PBE0-D3(BJ)/SMD//B3LYP-D4 gives the aqueous oxidation of the Si-Si bond of SiF3-SiH2CH3 (a cluster model of carbon-doped silicon) by peracetic acid (3 further explicit waters, etchant at 1 mol/L, multistep oxidation) (remark: this method missed its lab check; the change with temperature is unreliable) a log10 of the reaction rate per bond in 1/s from the Eyring equation at 80 °C with 1 M etchant of 4.8.

r2SCAN gives Fe at the Σ3 (112)[1-10] symmetric tilt grain boundary of bcc Mo (substituted for Mo where the boundary is most open, one solute atom per 0.73 nm² of grain boundary) (remark: this method missed its lab check) an impurity segregation energy with respect to the substitutional position in bulk Mo (negative = attractive) of 0.05 eV.

DLPNO-CCSD(T)/CBS//B3LYP-D4 plus ωB97M-V/SMD solvation predicts that OH⁻-mediated Si–N bond breaking in the SiF3-N(SiH3)2 cluster model of silicon nitride in water (no additional explicit waters, 1 M etchant, associative pathway) (remark: this method missed its lab check; the change with temperature is unreliable; with so few waters the barrier may be far off; ωB97M-V's Si-N barriers are far below those from measured etch rates) has a log10 of the reaction rate per bond in 1/s from the Eyring equation at 80 °C with 1 M etchant of -1.1.

rev-vdW-DF2 gives the band of the scissor of CH2 bonded to Al and C (2 modes per cell) at the reacting site after the step O-H* + AlEt3 → O-AlEt2* + C2H6 on OH-covered monoclinic HfO2(-111) (2.3 terminal OH nm⁻², 2.3 bridging OH nm⁻²) (1.3 nm² surface cell) (remark: such values missed their lab check in r2SCAN+rVV10; the product may have lower forms) an ω_harm (intensity-weighted mean) of 1393 cm^-1.

harmonic transition-state theory on RPBE//rev-vdW-DF2 gives H abstraction from HCOOH* forming COOH* and H* on Rh(111) functionalized with 1.9 acac per nm² (1.57 nm² cell, acac: acetylacetonate) (remark: any barrier to entering the layer is left out) a log10 of the reactive sticking coefficient at 300 °C, neglecting site blocking by the layer of -10.5.

r2SCAN gives an In atom (bonded to 7 O; to 6 O without the defect; 2.75 Å from the defect) at interstitial H (charge -1; as a hydroxyl; nearest metals Ga at 2.6 Å, Ga at 2.6 Å, In at 2.6 Å, Ga at 2.6 Å and In at 2.7 Å) in amorphous In-Ga-Zn oxide (In:Ga:Zn = 3:2:1) (remark: such values missed their lab check, which had only other elements; a learned potential made the glass; it may ionize in a larger cell; metals trap two of the electrons, and in HSE06 such forms are almost never as stable as charge +1) a C_Q(¹¹⁵In) of -150 MHz and an asymmetry η_Q of the quadrupole coupling tensor of 0.80.

r2SCAN with semicore states gives an O atom (bonded to 2 Ga and 1 Zn at 1.83 to 2.02 Å) in gallium zinc oxide (amorphous, 1 Ga per 5 Zn) (quenched, defect-free, sample ID 4) (remark: such values missed their lab check; a learned potential made the glass; the sign means little, as η is near 1) a C_Q (e²qQ/h) of ¹⁷O of -4.68 MHz.

rev-vdW-DF2 gives an ordered monolayer of the thiol C8H18S (R-SH → RS* + H*, R = octyl, H* on a surface anion) on uncoated RuO2(110) substrate (3.4 × 10¹⁴ molecules/cm², 2 per cell) (remark: not checked against measurements; r2SCAN+rVV10's magnetism here may be an artefact) a work function of the surface without the monolayer of 5.68 eV.

PBE0-D3(BJ)/SMD//B3LYP-D4 with no outer waters and a literature proton hydration energy gives the one-electron reductive loss of H2O from aqueous [WO2F2(H2O)2] giving [WOF2(OH)2]⁻ (remark: the same calculation in ωB97M-V/SMD missed its lab check; the method's mean absolute error on like measurements is 0.38 V) a standard reduction potential on the SHE scale of -0.51 V.

rev-vdW-DF2 predicts that Co(CH2CHCH2)(CO)3* → Co(CO)3* + CH2CHCH2* on Co(0001) (remark: it probably has a faster way to split) has a breaking Co-C bond distance at the TS of 2.49 Å, a magnitude of the TS imaginary frequency with the slab atoms held fixed of 22 cm^-1, a q_Bader(ads) at the TS of -1.14 e and a change in forward activation energy on including zero-point energy of -0.06 eV.

transition-state theory on RPBE with PBEsol's prefactor gives a single Si adatom on W(211) (remark: the same calculation in r2SCAN+rVV10 missed its lab check on barriers) a hopping rate per path in the easiest direction at 25 °C of 1100 s⁻¹, a hopping rate per path in the easiest direction at 100 °C of 97000 s⁻¹, a hopping rate per path in the easiest direction at 250 °C of 1.6e+07 s⁻¹ and a hopping rate per path in the easiest direction at 400 °C of 2.7e+08 s⁻¹.

r2SCAN ΔSCF on r2SCAN+rVV10 geometries predicts that an O atom (bonded to H and C) of intact adsorbed HCOOH on bare Cu2O (111) substrate (coverage 0.81 × 10¹⁴ cm⁻²) (remark: not checked against measurements; another termination may be more stable; the surface is metastable, as it has a lower form; partly dissociated, with a bond stretched by over 18%; includes a rearrangement of the slab; less sure, as electrons probably drifted into a level that the hole pulls down) has an O 1s CLS vs. gaseous HCOOH (O site bonded to H and C) of -2.85 eV and a core-hole screening contribution to the O 1s binding-energy shift relative to O bonded to H and C in gaseous HCOOH of -2.53 eV.

r2SCAN gives an O atom (bonded to 3 Ga; 2.72 Å from the defect) at an O vacancy with one H 2.9 Å away (charge -1; as H on metal; the missing O was bonded to 4 Ga; the metals nearest to the vacant site are Ga at 1.4 Å, Ga at 1.5 Å, Ga at 2.4 Å, Ga at 3.5 Å and Ga at 3.8 Å) in indium gallium oxide (amorphous, 1 In per 5 Ga) (remark: not checked against measurements; a learned potential made the glass; metals trap two of the electrons, and in HSE06 such forms are almost never as stable as charge +1; without the cell's charged background, about 0.2 eV higher per unit of positive charge; with the core hole its sign may differ) an O 1s binding energy shift in the initial-state approximation, relative to the O mean in the pristine film of 0.29 eV and an initial-state O 1s core-level shift (CLS) from the same atom's binding energy in the pristine structure of 0.38 eV.

RPBE//rev-vdW-DF2 gives the reaction MoF5* → MoF4* + F* on Mo/Si-terminated tetragonal MoSi2(110) (remark: this method puts whole depositions too far uphill) a reaction energy for separately adsorbed reactants and products of -0.63 eV.

r2SCAN on HSE06 geometries predicts that Ge on Al's site next to Hf on Al's site in α-Al2O3 (R-3c) (charge +1, spin 1/2, about C3 symmetry, nucleus: O with 1 Ge at 1.83 Å and 3 Al at 1.88 to 2.05 Å, 1.83 Å from the atom with the most spin, mean of 3 alike) (remark: this charge is never the stable one) has a ¹⁷O quadrupole coupling constant of -3.75 MHz and a N↑ − N↓ in the atom's Voronoi cell of 0.062 electrons.

LAK on r2SCAN geometries predicts that an O atom (bonded to 1 Ga and 2 Zn; 3.22 Å from the defect) at an O vacancy (charge +2; the missing O was bonded to 1 Ga and 3 Zn; nearest metals Zn at 2.1 Å, Zn at 2.3 Å, Ga at 2.9 Å, Zn at 2.9 Å and Zn at 3.4 Å) in amorphous In-Ga-Zn oxide (In:Ga:Zn = 1:1:2) (remark: such values missed their lab check; a learned potential made the glass) has a C_Q (e²qQ/h) of ¹⁷O of 4.43 MHz.

r2SCAN predicts that Hf on Ru's site in amorphous Ru80P20 (mean over sites) (remark: not checked against measurements; a learned potential made the glass; sites were chosen for an easy hop of the host's atom) has an E_b(solute–V_Ru), neighbouring pair, positive for attraction of 0.29 eV.

B2GP-PLYP-D3(BJ)//ωB97X-D3(BJ) gives the gas-phase dissociative ionization e⁻ + AsH2(hmds) → AsH2 + hmds⁺ (rearranged) + 2 e⁻ (hmds: bis(trimethylsilyl)amido) (remark: not checked against measurements) a 0 K thermochemical limit for the reaction of 8.53 eV.

r2SCAN + one-dimensional multiphonon theory with HSE06 coupling predicts that a N interstitial defect (N_i) in ordered Hf0.5Zr0.5O2 (Pc) (total magnetization (μB): 1 for q = 0, 0 for q = -1) (remark: one vibration describes it poorly; the host also self-traps holes; from an extrapolated curve; other routes probably dominate; near or past the s-wave limit, so it only shows fast capture; depends on where the coupling is taken; such values missed their lab check badly, and real capture can be far faster) has a σ_p (direct multiphonon, 300 K, q = -1) of 9.9e-14 cm².

rev-vdW-DF2 with HSE06 band edges predicts that a substitutional C impurity at the Zn site (C_Zn) in ordered ZnSe0.25S0.75 (P-43m) (ordered compound, μ_i set to the pure elements) (remark: not checked against measurements) has a formation energy with the Fermi level at midgap of 6.04 eV and an energetically most favorable charge state, Fermi level halfway between VBM and CBM of 0.00 e.

ωB97M-V//ωB97X-D3(BJ) gives the vapor-phase conversion of WCl5 and GeH4 into WHCl4 and GeH3Cl by exchange of ligands a κ_Eck at 100 °C for the highest-lying TS of 1, a κ_Eck at 200 °C for the highest-lying TS of 1, a κ_Eck at 300 °C for the highest-lying TS of 1 and a κ_Eck at 400 °C for the highest-lying TS of 1.

r2SCAN ΔSCF on r2SCAN+rVV10 geometries gives a surface Ga atom (bonded to 5 O, and to O of the adsorbate; 1.7 Å below the adsorbate-free surface's top heavy atom) beside the adsorbed product of the step O-Sn(NMe2)3* + H2O → O-Sn(NMe2)2(OH)* + HNMe2 (earlier: Sn(NMe2)4 binds at O-H and loses NMe2 as HNMe2) on OH-covered β-Ga2O3(010) (terminal hydroxyl density 5.8 nm⁻², bridging hydroxyl density 5.8 nm⁻²) (coverage 0.73 × 10¹⁴ cm⁻²) (remark: its lab check passed, but had no case like this; its calibration, in a metal, may not carry over; the product may have lower forms) a Ga 2p3/2 binding energy (referenced to the vacuum level of the adsorbate-free surface, calibrated to one measured line) of 1122.39 eV.

r2SCAN molecular dynamics gives the recoil ejection of H from the surface of Si(100)-(2×1), with one H on each dimer atom, then modified (added HF: 5.1 per nm²) (kick along the outward normal to the H atom, which has 1 H-Si bond to the surface and is outermost, 1.18 nm² cell at 0 K) (remark: this method missed its lab check on differences between elements' cohesive energies; from the kinematics of one elastic head-on hit from behind, so not a sputtering threshold) a minimum He ion energy needed to transfer the threshold recoil energy of 6.58 eV, a minimum Ne ion energy needed to transfer the threshold recoil energy of 23.3 eV, a minimum Ar ion energy needed to transfer the threshold recoil energy of 44.1 eV, a minimum Kr ion energy needed to transfer the threshold recoil energy of 90.1 eV, a minimum Xe ion energy needed to transfer the threshold recoil energy of 140 eV and an incident e⁻ energy at the onset of ejection by direct momentum transfer of 1.94 keV.

ωB97X-D3(BJ) gives the transition state for the gas-phase protolysis reaction AlH2(CH3) + H2 → AlH3 + CH4 (S = 0 pathway) a d(Al–C) of the breaking bond of 2.13 Å, a Mayer bond order for the Al-C bond being cleaved of 0.66, a H···H distance (breaking bond) of 1.06 Å, a Mayer bond order of the breaking H-H bond of 0.39, a r(Al–H) for the bond being formed of 1.74 Å and a Mayer bond order of the forming Al-H bond of 0.49.

r2SCAN gives Cd1 S1 (P63mc) (B4 structure, tensile axis ∥ [0001], uniaxial stress state) an ε_trans (⊥ load, ⊥ [2-1-10]) at ε_axial = +1% of -0.3 %, an ε_trans (⊥ load, ⊥ [2-1-10]) at ε_axial = +2.5% of -0.8 %, an ε_trans (⊥ load, ⊥ [2-1-10]) at ε_axial = +5% of -1.5 %, an ε_trans (⊥ load, ⊥ [2-1-10]) at ε_axial = +7.5% of -2.2 %, an ε_trans (⊥ load, ⊥ [2-1-10]) at ε_axial = +10% of -2.9 % and an ε_trans (⊥ load, ⊥ [2-1-10]) at ε_axial = +12.5% of -3.4 %.

HSE06 predicts that interstitial O near the interface of SiO2 on the polar faces of 4H-SiC (3.9 Å into the amorphous SiO2 from interface 2, the C face, (000-1), of 4H-SiC against SiO2, bonded to 2 Si at charge 0, bonded to 2 Si at charge -2) (remark: one site in one model; its rebonding leaves an atom further out short of a bond; the defect moves or rebonds away from this site; this method missed its lab check) has a thermodynamic transition level ε(0/-1) relative to the 4H-SiC valence band maximum of 0.27 eV, a depth of the 0/-1 charge transition level below the conduction band edge of 4H-SiC of 2.86 eV, a (0/-1) charge transition level above the VBM of amorphous SiO2 of 2.41 eV and a separation between the amorphous SiO2 conduction-band edge and the 0/-1 trap level, E_C − E_t of 5.06 eV.

r2SCAN with HSE06 band edges predicts that an As interstitial defect (As_i) in 4H-SiC (P63mc) (remark: a lower state may be missing; the guest may have taken a host atom's site; the host's gap may be too narrow) has a (2+/+) level relative to the valence band maximum of 1.16 eV, a (2+/+) level's depth below the conduction band minimum of 1.98 eV, a (+/0) level relative to the valence band maximum of 2.38 eV, a (+/0) level's depth below the conduction band minimum of 0.76 eV and a (0/-) level's depth below the conduction band minimum of 0.42 eV.

DD-PBE0 on HSE06 geometries predicts that C on N's site next to C on N's site in wurtzite AlN (P63mc) (charge +3, spin 1/2, about Cs symmetry, nucleus: Al with 3 N at 1.85 to 1.86 Å and 2 C at 2.05 to 2.30 Å, 2.05 Å from the atom with the most spin) (remark: the isotropic part lacks core polarization) has a ²⁷Al Fermi contact coupling A_iso of 95.5 MHz and an axial part b of the aluminum-27 hyperfine interaction (A∥ = A_iso + 2b) of 9.10 MHz.

RPBE//r2SCAN+rVV10 gives the reaction OH* + AcOH → OAc* + H2O (surface group's replacement) on hydroxylated rutile SnO2(110) with 4.7 terminal OH and 4.7 μ-OH per nm² (1.29 nm² supercell) (remark: not checked against measurements; sensitive to the slab's thickness) an activation barrier from the adsorbed state of 1.40 eV, an apparent barrier referenced to separated reactants of 1.30 eV and a reverse barrier from the adsorbed products of 0.91 eV.

rev-vdW-DF2 predicts that an ordered monolayer of the carboxylic acid C3H6O2 (R-COOH → RCOO* + ½ H2, R = ethyl) on adsorbate-free Ta(110) surface (5.21 × 10¹⁴ molecules/cm², 2 per cell) (remark: not checked against measurements) has a work function of the surface without the monolayer of 5.02 eV.

harmonic transition-state theory on RPBE//rev-vdW-DF2 gives the reaction HCOOH* → COOH* + H* on Ru(0001) precovered with 1.3 chd per nm² (1.59 nm² cell, chd: 1,3-cyclohexadiene) (remark: the search may have missed a lower arrangement of the layer) a log10(k_f/s⁻¹) at 200 °C of 8.9, a log10(k_f/s⁻¹) at 300 °C of 9.5, a log10(k_f/s⁻¹) at 400 °C of 10.0 and a common logarithm of the rate constant of the back reaction in s⁻¹ per site, at 300 °C and unit coverages of 4.3.

binary-encounter-Bethe (BEB) theory on G0W0 levels//ωB97X-D3(BJ) gives gaseous ReO2H (name: hydridodioxorhenium) (remark: not checked against measurements; a ground state's spin is unsure) a total ionization cross section at an incident electron energy of 12 eV of 0.125 Å², a total ionization cross section at an incident electron energy of 15 eV of 0.842 Å², a total ionization cross section at an incident electron energy of 20 eV of 2.72 Å², a total ionization cross section at an incident electron energy of 30 eV of 5.27 Å², a total ionization cross section at an incident electron energy of 50 eV of 7.51 Å² and a total ionization cross section at an incident electron energy of 70 eV of 8.18 Å².